First-principles data

Crystal; Symmetry; System; Theory; Remark; Ordinary weak-field Hall coefficient at 295 K (negative if electron-like) (field along a) [×10⁻¹⁰ m³/C]; Ordinary weak-field Hall coefficient at 295 K (negative if electron-like) (field along c) [×10⁻¹⁰ m³/C]; Ordinary weak-field Hall coefficient at 295 K (negative if electron-like) (averaged over directions) [×10⁻¹⁰ m³/C]
LuAuGe; P63mc, #186; r2SCAN structure; LAK + Boltzmann transport with a constant mean free path; "the same calculation in r2SCAN missed its lab check; the mean Hall coefficient's sign depends on the scattering that is assumed"; -82.5; -1.27; -55.5